r²SCAN gives tetragonal Cu9In2Ge (I4/mmm) (ordering with I4/mmm symmetry, 56% of pairs unlike) a density of 9.072 g cm⁻³, an average nearest-neighbor distance of 2.599 Å, a unit-cell parameter a of 5.340 Å and a lattice parameter c of 22.44 Å.
r²SCAN predicts that tetragonal Fe4O5 (I4/m) has a density of 4.918 g cm⁻³, an average nearest-neighbor distance of 1.973 Å, a unit-cell parameter a of 7.556 Å, a lattice parameter c of 3.588 Å and an avg. NN distance at the Fe site (6 neighbors) of 2.156 Å.
r²SCAN gives rhombohedral niobium (R-3m) a density of 8.330 g cm⁻³, an average nearest-neighbor distance of 2.855 Å, a unit-cell parameter a of 2.855 Å, a lattice parameter c of 23.62 Å and an avg. NN distance at the Nb site (12 neighbors) of 2.977 Å. As measured, Nb (Im-3m) has a density of 8.57 g/cm³ (at STP).
r²SCAN predicts that monoclinic PtCu5 (C2/m) has a density of 11.58 g cm⁻³, an average nearest-neighbor distance of 2.515 Å, a unit-cell parameter a of 8.546 Å, a cell length b of 2.704 Å, a lattice parameter c of 6.951 Å and a conventional-cell β of 113.7 degrees.
r²SCAN predicts that MgPd3 (Pmmn) has a density of 9.325 g cm⁻³, an average nearest-neighbor distance of 2.760 Å, a unit-cell parameter a of 4.540 Å, a cell length b of 5.639 Å, a lattice parameter c of 4.780 Å and an avg. NN distance at the Pd site (12 neighbors) of 2.786 Å.
GGA-PBEsol predicts that CeCu2Al3 (P6/mmm) has a density of 5.779 g cm⁻³, an average nearest-neighbor distance of 2.635 Å, a unit-cell parameter a of 5.341 Å, a lattice parameter c of 4.050 Å and an avg. NN distance at the Cu site (6 neighbors) of 2.545 Å.
GGA-PBEsol predicts that orthorhombic Mo2Rh3Co3 (Amm2) has a density of 11.18 g cm⁻³, an average nearest-neighbor distance of 2.546 Å, a unit-cell parameter a of 4.199 Å, a cell length b of 5.289 Å, a lattice parameter c of 9.065 Å and an avg. NN distance at the Rh site (12 neighbors) of 2.618 Å.
GGA-PBEsol predicts that monoclinic RuPt2Al4 (C2/m) has a density of 9.282 g cm⁻³, an average nearest-neighbor distance of 2.495 Å, a unit-cell parameter a of 13.27 Å, a cell length b of 2.895 Å, a lattice parameter c of 6.316 Å and a conventional-cell β of 117.9 degrees.
r²SCAN predicts that monoclinic InGa6P4Sb3 (Cm) has a density of 4.979 g cm⁻³, an average nearest-neighbor distance of 2.437 Å, a unit-cell parameter a of 13.66 Å, a cell length b of 4.092 Å, a lattice parameter c of 12.25 Å and a conventional-cell β of 95.51 degrees.
r²SCAN predicts that orthorhombic Sc2AgLi (Cmcm) has a density of 4.213 g cm⁻³, an average nearest-neighbor distance of 2.926 Å, a unit-cell parameter a of 6.777 Å, a cell length b of 9.821 Å, a lattice parameter c of 4.850 Å and an avg. NN distance at the Li site (14 neighbors) of 3.162 Å.
r2SCAN+rVV10 predicts that monoclinic C2H8CdN2O4Te2 (P2_1/c) (at p = 8 GPa) has a density of 4.055 g cm⁻³, an average nearest-neighbor distance of 1.192 Å and an avg. NN distance at the Cd site (6 neighbors) of 2.308 Å.
r²SCAN gives orthorhombic Nb5VCoCu (Pmm2) a density of 8.410 g cm⁻³, an average nearest-neighbor distance of 2.544 Å, a unit-cell parameter a of 5.029 Å, a cell length b of 5.030 Å, a lattice parameter c of 4.979 Å and an avg. NN distance at the Cu site (12 neighbors) of 2.810 Å.
rev-vdW-DF2 predicts that monoclinic Cu2SnTe3 (P2_1/m) has a density of 6.585 g cm⁻³, an average nearest-neighbor distance of 2.691 Å, a unit-cell parameter a of 7.391 Å, a cell length b of 4.124 Å, a lattice parameter c of 10.55 Å and a conventional-cell β of 99.77 degrees. In experiments on Cu2SnTe3 (cubic, F-43m), the density is 6.29 g/cm³ (X-ray density, X-ray diffraction).
HSE predicts that triclinic BeAg2SiTe3S (P1) has a density of 5.417 g cm⁻³, an average nearest-neighbor distance of 2.371 Å, a unit-cell parameter a of 6.035 Å, a cell length b of 6.211 Å, a lattice parameter c of 6.870 Å and an avg. NN distance at the Si site (4 neighbors) of 2.432 Å.
r²SCAN gives hexagonal MnIn2Al6 (P-62c) a density of 4.582 g cm⁻³, an average nearest-neighbor distance of 2.756 Å, a unit-cell parameter a of 8.040 Å, a lattice parameter c of 5.779 Å and an avg. NN distance at the In site (9 neighbors) of 2.905 Å.
HSE predicts that Ba2NiPdO6 (R3) has a density of 6.124 g cm⁻³, an average nearest-neighbor distance of 2.015 Å, a unit-cell parameter a of 5.399 Å, a lattice parameter c of 17.27 Å and an avg. NN distance at the Ba site (6 neighbors) of 2.710 Å.
r²SCAN predicts that Zr4TiC2Se (P-6m2) has a density of 6.274 g cm⁻³, an average nearest-neighbor distance of 2.469 Å, a unit-cell parameter a of 3.369 Å, a lattice parameter c of 13.88 Å and an avg. NN distance at the Ti site (12 neighbors) of 3.241 Å.
GGA-PBEsol predicts that cubic Mo7Al (Fm-3m) has a density of 9.427 g cm⁻³, an average nearest-neighbor distance of 2.792 Å, a unit-cell parameter a of 7.896 Å and an avg. NN distance at the Mo site (12 neighbors) of 2.792 Å.
GGA-PBEsol gives monoclinic MnCo2Pt8 (C2/m) a density of 18.52 g cm⁻³, an average nearest-neighbor distance of 2.647 Å, a unit-cell parameter a of 13.82 Å, a cell length b of 3.841 Å, a lattice parameter c of 6.080 Å and a conventional-cell β of 105.6 degrees.
HSE06+D3 gives monoclinic In2Te2ClBr (Cm) a density of 4.501 g cm⁻³, an average nearest-neighbor distance of 2.553 Å, a unit-cell parameter a of 15.48 Å, a cell length b of 4.364 Å, a lattice parameter c of 6.603 Å and a conventional-cell β of 96.85 degrees.
GGA-PBEsol predicts that hexagonal Co2Cu2GaSb (P-6m2) has a density of 9.366 g cm⁻³, an average nearest-neighbor distance of 2.426 Å, a unit-cell parameter a of 4.188 Å, a lattice parameter c of 5.093 Å and an avg. NN distance at the Cu site (14 neighbors) of 2.707 Å.
r²SCAN predicts that trigonal V2Ni12Si7 (P-3) has a density of 6.799 g cm⁻³, an average nearest-neighbor distance of 2.290 Å, a unit-cell parameter a of 9.231 Å, a lattice parameter c of 3.319 Å and an avg. NN distance at the V site (20 neighbors) of 2.974 Å.
r²SCAN gives orthorhombic Au2Ag6As (Immm) a density of 11.74 g cm⁻³, an average nearest-neighbor distance of 2.869 Å, a unit-cell parameter a of 2.869 Å, a cell length b of 8.700 Å, a lattice parameter c of 12.65 Å and an avg. NN distance at the As site (12 neighbors) of 2.929 Å.
GGA-PBEsol predicts that Cd5S2Se2Te (P1) (Cm order with 47% unlike pairs) has a density of 6.809 g cm⁻³ and an average nearest-neighbor distance of 2.693 Å.